First-principles data

Sc4FeGa3 [P4/mmm]
functional: MACE-MPA-0 (machine-learned potential)
elastic stiffness coefficient c44: 56.40 GPa
Poisson's ratio (Voigt–Reuss–Hill average): 0.302
polycrystalline longitudinal sound velocity: 5.200 km s⁻¹
aggregate shear-wave velocity V_S: 2.771 km s⁻¹
elastic Debye temperature θ_D: 351.7 K

Ru4RhPt3 [P4mm], (1 1 0) slab, 5.7 Å film
functional: r2SCAN
specific surface energy: 2.75 J/m2

VIr2Al8 [Immm], (0 0 1) slab, 11.1 Å film
functional: HISS+SOC
theoretical VBM–CBM gap: 0.00 eV

Hf3Si2 [P4/mbm], iridium dopant on a silicon site (IrSi), 1 in 12
functional: r2SCAN+D3(BJ)
electronic density of states near the Fermi level (within about 0.4 eV): 0.635 states/eV per atom

Ba4Cu2Au [C2/m]
functional: PBEsol
remark: doubtful: the cell and its end members may not have kept one structure
Ba4Au3–Ba4Cu3 mixing energy (C2/m endmembers as reference): 8.124 meV per atom

NbGa [I41/amd], (101) surface, 10.7 Å film
functional: PBEsol
theoretical VBM–CBM gap: 0.00 eV

Y5ScN6 [C2/m], phosphorus dopant on a nitrogen site (PN) (site 2 of 2), 1 in 24
functional: r2SCAN
energy of substitution: 2.29 eV

ZrTaO4 [P2_1/c], (0 0 1) slab, 5.3 Å film
functional: LDA
theoretical VBM–CBM gap: 0.00 eV